DFT results

Compound & Symmetry & Case & Functional & Remark & Result \\
\hline
freestanding (001)-oriented HfO2 thin film 6 cation layers thick, cut from the ferroelectric orthorhombic Pca2_1 phase & - & polar axis c, 1×2 cell, with 2 × (OH⁻ added on the positive face and H⁺ added on the negative face), doped with 1 Al for Hf and 1 interstitial H per 52 Å² cell, dopants in the outermost cation layer at the polarization's negative face & r²SCAN on r²SCAN+rVV10 geometries & not checked against measurements & solution energy (taking up corundum and H2O and giving off monoclinic HfO2) -0.976 eV per Al \\
gas-phase reaction CF2O → CFO + F & - & - & ωB97M-V//PBE0-D3(BJ) in PySCF & - & reaction enthalpy at 298 K 512.2 kJ/mol \\
near-interface C dangling bond (top-layer C_Si, three C–C back bonds) in model 4 of polar-face 4H-SiC/SiO2 & - & 0.9 Å into the 4H-SiC from interface 1, the Si face, (0001), of 4H-SiC against SiO2, total charge 0, reaction: C-H → bare C + H in a nearby bond & r²SCAN + harmonic transition-state theory & one path at one site in one model; the products have a lower arrangement; only H's modes are counted; no tunnelling; the same calculation in HSE06 missed its lab check & kinetic isotope effect on the reverse rate, hydrogen over deuterium (at 125 °C) 1.5; kinetic isotope effect on the reverse rate, hydrogen over deuterium (at 400 °C) 1.4 \\
amorphous Si40C44H60 (SiC:H, [H] = 42 at.%) & - & reaction Si-CH3 + HCl → Si-Cl + CH4 of one molecule with one Si-CH3 bond, at one typical 1.89 Å bond of the attacked SiC4 unit, leaving-group C attached to 3 H and 1 Si, its other bonds at 111°, 111° and 112° to this one & r²SCAN on r²SCAN+rVV10 geometries & the same calculation in r2SCAN+rVV10 missed its lab check on reaction energies; the glass is a bond-switching model & reaction energy (from the free gas and the empty glass, with the by-product removed to the gas, negative if favourable) -1.29 eV \\
C2H5/CoAl(110) with mixed Al/Co termination & - & - & optB88-vdW//rev-vdW-DF2 & the same calculation in rev-vdW-DF2 missed its lab check & formation energy (against CH4(g) and H2(g)) 1.01 eV \\
cubic titanium mononitride & Fm-3m, #225 & V_N–H complex, hydrogen absorbed from gaseous H2 at a site bordered by 6 Ti, counting the cost of creating the vacancy by moving one N to its elemental phase & DFT (r2SCAN) & not checked against measurements & solution energy (without zero-point energy) 2.66 eV; solution energy (with zero-point energy) 2.68 eV \\
antipolar o-HfO2 (Pbca) with Ce substituted at 6.25% of the cation sites & - & on a (111) polar-phase template at 0% epitaxial strain, in its own energetically favored orientation, one Hf30Ce2O64 quasirandom configuration & DFT (PBEsol) & not checked against measurements & energy relative to the polar Pca21 film -11.6 meV per formula unit \\
*COOH → *COH + *O over Rh(211) & - & - & harmonic transition-state theory on RPBE//rev-vdW-DF2 & - & log10 of the forward rate constant in s⁻¹ (200 °C) -6.0; log10 of the forward rate constant in s⁻¹ (300 °C) -2.8; log10 of the forward rate constant in s⁻¹ (400 °C) -0.5; log10 of the backward rate constant in s⁻¹ (300 °C, per site at unit coverages) -2.1 \\
orthorhombic antipolar ZrO2 (space group No. 61, Pbca) containing aluminum on 6.25% of its cation sites and charge-balancing oxygen vacancies on 1.56% of its O sites & - & on a (001) polar-phase template at -3% epitaxial strain, in its own energetically favored orientation, one Zr30Al2O63 quasirandom configuration & DFT (PBEsol) & not checked against measurements & shortest edge of the pseudocubic cell 4.882 Å; middle edge of the pseudocubic cell 5.083 Å; longest edge of the pseudocubic cell 5.267 Å \\
second intermediate in the aqueous cleavage of the Si-O bond of Si(OH)F2-OSi(OH)3 (a cluster model of SiO2) by F⁻ & - & 3 further explicit waters, etchant at 1 mol/L, associative path; at this point: adduct & ωB97M-V/SMD//B3LYP-D4 & - & Si-O Wiberg bond order (bond to the leaving group) 0.56; intrinsic atomic orbital charge on the central Si 1.94 e; intrinsic atomic orbital charge on the leaving O -1.05 e \\
amorphous InGaZnO4 & - & In atom (bonded to 5 O; to 6 O without the defect; 2.45 Å from the defect) at an O vacancy holding one H (charge +1; as H on metal; the missing O was bonded to 1 In, 1 Ga and 1 Zn; nearest metals Zn at 2.0 Å, Ga at 2.0 Å, In at 2.5 Å, Ga at 2.7 Å and Ga at 3.1 Å) & DFT (r2SCAN) & not checked against measurements; a learned potential made the glass; without the cell's charged background, about 0.2 eV higher per unit of positive charge; with the core hole its sign may differ & initial-state In 1s binding-energy shift (relative to its element's mean in the defect-free film) 0.45 eV; initial-state In 1s binding-energy shift (relative to the same atom without the defect) 0.41 eV \\
amorphous In-Ga-O with In:Ga = 2:1 & - & O atom (bonded to 2 In and 1 Ga at 1.88 to 2.16 Å), sample 1, generated by quenching, no defect introduced & DFT (r2SCAN) & such values missed their lab check; a learned potential made the glass & quadrupole coupling C_Q of ¹⁷O 5.29 MHz; field-gradient asymmetry η 0.73 \\